DFT results

revPBE+D3(BJ) run on (11-20) CuPt-ordered Ga0.5Al0.5As surface (R3m), 8.0 Å thin film (remark: doubtful: it includes the strain energy of another functional's geometry) finished: surface energy = 1.1 J m⁻²
GGA-PBEsol run on HfO2 (Pca21), (100) surface, 10.5 Å film (remark: doubtful: it includes the strain energy of another functional's geometry) finished: surface energy = 1.6 J m⁻²
GGA-PBEsol run on (100) η2-AlCu surface, 5.9 Å thin film finished: surface energy = 1.6 J m⁻²
revPBE+D3(BJ) run on (001) LiAlO2 surface (P41212), 4.7 Å thin film (remark: doubtful: it includes the strain energy of another functional's geometry) finished: surface energy = 2.2 J m⁻²
GGA-PBEsol run on (10-10) beta-Nb2N surface, 13.7 Å thin film finished: surface energy = 3.0 J m⁻²
r2SCAN meta-GGA run on CuPt-ordered Ga2AsSb (R3m), (11-20) surface, 6.4 Å film (remark: doubtful: it includes the strain energy of another functional's geometry) finished: surface energy = 0.6 J m⁻²
DFT-LDA run on (100) ε-Au3In surface, 7.1 Å thin film (remark: doubtful: it includes the strain energy of another functional's geometry) finished: surface energy = 1.0 J m⁻²
PET-OMat-S (machine-learned potential) run on (110) Ru2FePb surface (Fm-3m), 6.6 Å thin film finished: surface energy = 1.4 J m⁻²
GGA-PBE run on (110) Ta2NbRu3 surface (P4/mmm), 4.3 Å thin film (remark: doubtful: it includes the strain energy of another functional's geometry) finished: surface energy = 2.4 J m⁻²
GGA-PBEsol run on (110) RuIrNiCu surface (Pmm2), 8.7 Å thin film (remark: doubtful: it includes the strain energy of another functional's geometry) finished: surface energy = 2.4 J m⁻²
GGA-PBEsol run on (10-10) AlVC2 surface (P63mc), 5.7 Å thin film finished: surface energy = 1.7 J m⁻²
GGA-PBE run on (10-10) Cd3In surface (R-3m), 4.8 Å thin film finished: surface energy = 0.4 J m⁻²
DFT-LDA run on (10-11) GaAlO3 surface (R-3), 16.3 Å thin film (remark: doubtful: it includes the strain energy of another functional's geometry) finished: surface energy = 2.4 J m⁻²
GGA-PBE run on MnSbS2Br (C2/m), (010) surface, 5.7 Å film (remark: doubtful: it includes the strain energy of another functional's geometry) finished: surface energy = 0.5 J m⁻²
GGA-PBEsol run on rutile (TiO2), (001) slab, 7.4 Å thin film finished: surface energy = 1.8 J m⁻²; vs experimental value: TiO2 (rutile, P42/mnm): mean surface energy = 2.2 J/m² (calorimetry)
r2SCAN+rVV10 run on IrCoGeSi (P21), (100) surface, 18.4 Å film (remark: doubtful: it includes the strain energy of another functional's geometry) finished: surface energy = 2.0 J m⁻²
r2SCAN meta-GGA run on (001) rocksalt ScN surface (Fm-3m), 8.9 Å thin film finished: surface energy = 1.4 J m⁻²
GGA-PBE run on (001) Ag2Ni3Sn2 surface (C2/m), 10.0 Å thin film (remark: doubtful: it includes the strain energy of another functional's geometry) finished: surface energy = 1.1 J m⁻²
GGA-PBE run on (11-20) WSiC2 surface (R3m), 9.3 Å thin film finished: surface energy = 1.9 J m⁻²
rigid-ion Morse (force field) run on ZrSiO4 (I41/amd), (110) surface, 4.7 Å film finished: surface energy = 2.3 J m⁻²
MACE-MPA-0 (machine-learned potential) run on Ni2Cu3 (C2/m), (001) surface, 12.1 Å film finished: surface energy = 2.2 J m⁻²
GGA-PBEsol run on RhCo (R-3m), (11-20) surface, 5.2 Å film finished: surface energy = 2.7 J m⁻²
PET-OMAD-S (machine-learned potential) run on (010) Ti2CN surface (Cmmm), 17.0 Å thin film finished: surface energy = 1.7 J m⁻²
r2SCAN meta-GGA run on alpha-NiS (P63/mmc), (11-20) surface, 6.8 Å film (remark: doubtful: it includes the strain energy of another functional's geometry) finished: surface energy = 0.3 J m⁻²
GGA-PBE run on (11-20) TiTaC2 surface (R-3m), 6.2 Å thin film finished: surface energy = 3.5 J m⁻²
PET-MAD-S 1.6 (machine-learned potential) run on WMo (Cmmm), (010) surface, 13.5 Å film finished: surface energy = 3.2 J m⁻²
PW91 run on NbCo2Al (P4/mmm), (110) surface, 7.9 Å film (remark: doubtful: it includes the strain energy of another functional's geometry) finished: surface energy = 2.3 J m⁻²
PET-OMAD-S (machine-learned potential) run on (001) rutile-type WO2 surface, 4.1 Å thin film finished: surface energy = 2.0 J m⁻²
PBE+D4 run on (0001) alpha-Ga2O3 surface (R-3c), 11.2 Å thin film (remark: doubtful: it includes the strain energy of another functional's geometry) finished: surface energy = 1.4 J m⁻²
CHGNet 0.3.0 (machine-learned potential) run on (0001) rhombohedral Sb surface, 14.7 Å thin film finished: surface energy = 0.2 J m⁻²
GGA-PBE run on (001) C49 TiSi2 surface, 7.2 Å thin film finished: surface energy = 1.6 J m⁻²
PET-MAD-S 1.6 (machine-learned potential) run on (100) ordered Ta0.5Nb0.5N surface (Imm2), 7.4 Å thin film finished: surface energy = 3.4 J m⁻²